| compound | space group | case | functional | remark | result |
|---|---|---|---|---|---|
| SiO2 (amorphous) | - | one NH3 molecule, passing through a ring of 9 Si and 9 O at one periodic cell's bottleneck, centred 1.99 Å from the nearest atom of the undisturbed structure, closest contact 2.14 Å between H of the gas and O of the glass | r²SCAN+rVV10 | not checked against measurements; a learned potential made the glass; a lower path may be missing | barrier to permeation (highest point of the easiest path through the glass, relative to the free gas) 0.15 eV; barrier to diffusion (highest point of the easiest path through the glass, relative to the lowest site) 0.78 eV; zero-point correction to the barrier to permeation 0.13 eV |
| gaseous GeCl4(NMe3)⁺ | - | doublet, in loosely held pieces, cation of: tetrachloro(trimethylamine)germanium | ωB97X-D3(BJ) | - | shortest Ge-Cl distance 2.081 Å; Ge-N distance 4.074 Å |
| CuScSi | P-62m | r2SCAN-optimized geometry | HSE06 | - | mean Fermi velocity 5.24 ×10⁵ m/s |
| dissociative ionization of gaseous MoF5(OH) into MoF4(OH) + F⁺ + 2 e⁻ by electron impact | - | - | PBE0-D3(BJ)//ωB97X-D3(BJ) | not checked against measurements | thermochemical threshold energy at 0 K 20.82 eV |
| interstitial H near the interface of amorphous HfO2 on amorphous Al2O3 | - | 1.9 Å into the amorphous Al2O3 from interface 2, bonded to 1 O at charge +1, bonded to 2 Hf at charge -1 | r²SCAN | one site in one model; its depth differs with its charge; the same calculation in HSE06 missed its lab check | transition level above valence band of amorphous HfO2 (+1/-1) 2.63 eV |
| RuAl | Pm-3m | free-standing 1.48 nm thick (110) film, 7 atomic layers, 300 K, current along [1-10] | PBEsol + non-self-consistent spin-orbit coupling on rescaled r²SCAN geometries | not checked against measurements; functionals differ widely on its moments | ballistic conductance per width (Fermi level shifted by -0.2 eV) 17.9 G₀/nm; ballistic conductance per width (Fermi level shifted by -0.1 eV) 16.6 G₀/nm; ballistic conductance per width (Fermi level shifted by +0.1 eV) 14.8 G₀/nm; ballistic conductance per width (Fermi level shifted by +0.2 eV) 13.7 G₀/nm |
| Ta(N(CH3)2)4* → Ta(N(CH3)2)3* + N(CH3)2* on the Si-terminated TaSi2(10-12) surface | - | - | rev-vdW-DF2 | this method puts whole depositions too far uphill | reaction energy (each species adsorbed separately) -1.77 eV |
| oxygen-deficient antipolar Pbca ZrO2 with cation fractions of 6.25% La and 3.12% Ti compensated by vacancies at 1.56% of the oxygen positions | - | unstressed, disorder represented by a single Zr29La2TiO63 quasirandom cell | r²SCAN | not checked against measurements | energy relative to the polar Pca21 phase -5.2 meV per formula unit |